Computed values

NbTaCr2C4 (P2/m)
functional: HSE06 hybrid DFT
longitudinal acoustic velocity (polycrystalline average): 7.982 km s⁻¹
polycrystalline transverse sound velocity: 4.946 km s⁻¹
Debye temperature derived from elastic moduli: 748.6 K